crystal, space group, system, functional, remark, formation energy [eV]
w-aluminum nitride, -, "neutral H interstitial defect (H(i)), N-rich case, periodic cell with 48 atoms", MACE-MPA-0 (machine-learned potential), -, 1.79
chromium monoboride, Cmcm, "neutral Cr vacancy (V(Cr)), Cr-rich case, periodic cell with 24 atoms", MACE-MPA-0 (machine-learned potential), -, 2.93
Ge3C, P-6m2, "neutral C vacancy (V(C)), Ge-rich case, periodic cell with 32 atoms", DFT (PBE), doubtful: it includes the strain energy of another functional's geometry, 2.40
WMoS2Se2, P3m1, "neutral Se interstitial (Se(i)), supercell size: 24 atoms, reference: pure elements", PBE+D3(BJ), -, 3.06